According to ωB97X-D3(BJ), gaseous SnF3(OH)⁻ (doublet, anion of: trifluoro(hydroxo)tin) has a zero-point vibrational energy of 0.494 eV, a lowest harmonic vibrational frequency of 96 cm-1 and a max. harmonic vib. freq. of 3872 cm-1.